First-principles data

When the (114) surface of AgCuZnSnTe4 [I-4] is calculated with r2SCAN+rVV10, the surface energy is 0.51 J/m².
When the (201) surface of Pt3Ge2 [Pnma, orthorhombic] is calculated with r²SCAN, the surface energy is 1.17 J/m².
We ran r2SCAN+rVV10 on the (110) surface of AgCd2AlTe4 [I-42m] and found that its surface energy is 0.41 J/m².
When Bi3InSe6 [Pm] is calculated with r2SCAN+rVV10, the formation energy per atom is -0.49 eV per atom.
When Mg5Te4Se [P3m1] is calculated with G0W0 from r2SCAN (with r2SCAN's spin-orbit coupling added), the theoretical Eg^dir (G0W0+SOC) is 3.35 eV and the theoretical energy of the minimum direct gap above Eg in G₀W₀ with SO coupling is 0.00 eV.
We ran r²SCAN on the (001) surface of Ag2PbGeS4 [Ama2] and found that its surface energy is 0.35 J/m².
We ran the study of adsorption in HSE06 (starting from r2SCAN's structures) on the (110) surface of CuTaO3 [C2/m] and found that its H2O adsorption energy (HSE06) is -0.57 eV, its NH3 adsorption energy (HSE06) is -0.88 eV and its adsorption energy of H2O relative to that of NH3 at the HSE06 level is 0.31 eV.
When ScCoNiSn [F-43m, cubic] is calculated with r²SCAN, the modulus of elasticity in shear is 77 GPa and the Young modulus is 195 GPa.
When BaCrN2 [P4/nmm, tetragonal] is calculated with r²SCAN, the D_calc is 6.01 g cm⁻³, the energy above the convex hull of competing phases is 211 meV atom⁻¹, the cohesion energy is 4.56 eV per atom and the Fermi-level density of states is 0.41 per eV per atom.
We ran r2SCAN+rVV10 on BaPd2BiSb [P2_1/m, monoclinic] and found that its D_calc is 9.04 g cm⁻³, its energy above the convex hull of competing phases is -13 meV atom⁻¹, its cohesion energy is 4.10 eV per atom and its Fermi-level density of states is 0.48 per eV per atom.
When K2Ca(SeO3)2 [R-3m, rhombohedral] is calculated with r2SCAN+rVV10, the D_calc is 3.46 g cm⁻³, the energy above the convex hull of competing phases is -6 meV atom⁻¹ and the cohesion energy is 4.27 eV per atom.
We ran HSE06 on Zn2TaN3 [Cmc21] and found that its theoretical minimum direct band gap is 3.55 eV.